{"formula": "tetragonal La4Pb2O", "sg": "I4/mmm, no. 139", "case": "using the La4Sn2O cell parameters", "xc": "DFT (r2SCAN)", "mean distance to the nearest neighbour [Å]": 2.860, "mean distance from the Pb site to its 9 nearest neighbours [Å]": 3.457}